Calculated properties

1. WC2 (R-3m): HSE06 formation energy 1.11 eV/atom
2. Cu4TiGeS6 (Cm): r²SCAN mean electron effective mass 0.65 m_e
3. ordered RuSi0.5Ge0.5 (Fm-3m), 1:1 superlattice: PBEsol density of states within about 0.4 eV of the Fermi level 0.189 states/eV per atom
4. tetragonal zirconium(IV) oxide: HLE17 mean electron effective mass 0.97 m_e
5. MnCdSe2 (P-3m1), 1:1 superlattice: TASK net magnetic moment 1.25 μB/atom
6. NbWS4 (R-3m), 1:1 superlattice: GFN1-xTB (tight binding) density of states within about 0.4 eV of the Fermi level 0.668 states/eV per atom
7. Li2AgSb (F-43m): LAK (remark: doubtful: it includes the strain energy of another functional's geometry) formation energy -0.40 eV/atom
8. LaPrS2Cl2 (P4mm), 1:1 superlattice: PET-OMat-S (machine-learned potential) formation energy -2.25 eV/atom
9. MgIrZn (Amm2): PBEsol density of states within about 0.4 eV of the Fermi level 0.293 states/eV per atom
10. Ag2B (P6_3/mmc): PBEsol density of states within about 0.4 eV of the Fermi level 0.335 states/eV per atom, highest zone-centre vibration of the computed cell 459.2 cm⁻¹
11. ZrSnS2TeSe (Pm), 1:1 superlattice: vdW-DF2 density of states within about 0.4 eV of the Fermi level 0.232 states/eV per atom
12. MnFePtNi3 (Pmmm), 1:1 superlattice: OFR2 density of states within about 0.4 eV of the Fermi level 1.024 states/eV per atom, spin polarisation near the Fermi level -35.11 %, largest spin moment on one atom 3.457 μB
13. PdCuTe2Se2 (P2/m), 1:1 superlattice: PBEsol bulk modulus 79 GPa
14. ordered Mg0.25Cd0.25Zn0.25Hg0.25Se (Pmm2), 1:1 superlattice: HSE06 density 5.540 g/cm³, mean distance to the nearest neighbour 2.575 Å, lattice constant a 4.229 Å, lattice constant b 4.235 Å, lattice constant c 12.02 Å, mean distance from Zn to its 4 nearest neighbours 2.502 Å
15. MgPbP2 (I-42d): HSE06 formation energy -0.16 eV/atom
16. ordered Ta0.5Nb0.5S2 (R3m), 2:2 superlattice: SG4 (remark: doubtful: it includes the strain energy of another functional's geometry) formation energy -1.07 eV/atom
17. Cu10InPb (Pmmm): MACE-MPA-0 (machine-learned potential) volume 13.9 Å³/atom
18. HfCrCu6 (P4/mmm), 1:1 superlattice: r²SCAN volume 13.5 Å³/atom
19. aluminium arsenide (P4_2/mnm): HSE06 median energy of the optical transitions 5.338 eV
20. iron dichloride, atomically thin sheet: rev-vdW-DF2 work function 5.68 eV
21. CoNiIr4Si4 (P-3m1), 2 + 2 superlattice: HSE06 density of states within about 0.4 eV of the Fermi level 0.249 states/eV per atom
22. TaCr2 (Fd-3m): LDA density of states within about 0.4 eV of the Fermi level 1.073 states/eV per atom
23. MoPt2 (Immm): OFR2 (remark: doubtful: it includes the strain energy of another functional's geometry) formation energy -0.39 eV/atom
24. MnPd2Si (Cmcm): r²SCAN net magnetic moment 1.07 μB/atom